DFT results

intermetallic La2Rh3Cu in R-3m
functional: r2SCAN
cell volume per atom: 18 Å^3/atom

SiBCNH3Cl5 in P21/m
functional: r2SCAN+rVV10
electric field gradient (EFG) V_zz at silicon nuclei: -3.36 ×10²¹ V/m²
asymmetry parameter of the electric field gradient at Si: 0.44
electric field gradient (EFG) V_zz at boron nuclei: 2.09 ×10²¹ V/m²
asymmetry parameter of the electric field gradient at B: 0.87
B NQCC (absolute value): 2.05 MHz
highest nuclear quadrupole resonance frequency of boron: 1.15 MHz